First-principles data

Task: estimate the PBEsol result for perovskite SrHfO3 with 2 Sc for Hf and 1 O vacancy in 8 formula units (lowest arrangement found, stress-free, space group Pm, pseudocubic axes a ≤ b ≤ c, single domain at 0 K and fixed strain) (remark: the same calculation in r2SCAN+rVV10 missed its lab check).
Answer: lowest principal static dielectric constant 23.6, median eigenvalue of the static permittivity tensor εs 28.7 and largest principal static dielectric constant 29.1

Q: What does HSE06 ΔSCF on r²SCAN+rVV10 geometries give for a C atom (in C2H6InO3; bonded to 3 H and In) of the adsorbed product of the step O-InMe2* + O3 → O-InMe(CH2-OOOH)* (earlier: InMe3 binds at O-H and loses Me as CH4) on α-cristobalite SiO2(101) with 4.9 single silanols per nm² (coverage 0.61 per nm²) (remark: not checked against measurements; the product may have lower forms)?
A: The chemical shift ΔEb of the C 1s core level relative to C with 3 H and one In as bonded neighbours in an isolated In(CH3)3 molecule is 0.08 eV.

Q: What does PBE0-D3(BJ) on r²SCAN+rVV10 geometries give for the reaction Zn-O + H2O → Zn-OH + H-O of one molecule with one Zn-O bond in Zn2SiO4 (amorphous) (at one representative 1.96 Å Zn–O bond, attacked Zn coordinated by 4 O, leaving O by 1 Si and 2 Zn at 113° and 121° to that bond) (remark: the same calculation in r2SCAN+rVV10 missed its lab check on reaction energies; a learned potential made the glass; other bonds change too; the search is unsure in glasses with a metal)?
A: The reaction energy relative to the gas-phase molecule and the pristine glass (negative = exothermic) is 0.09 eV.

Task: estimate the scalar-relativistic CCSD(T) result for the Ca–Sr pair (neutral atoms, isolated) (collision: head-on, energy: CM frame, electronic state: lowest found) (remark: not checked against measurements).
Answer: r_min at 1 eV 3.143 Å, r_min at 3 eV 2.529 Å, r_min at 10 eV 1.856 Å, r_min at 30 eV 1.463 Å, r_min at 100 eV 1.100 Å and r_min at 300 eV 0.820 Å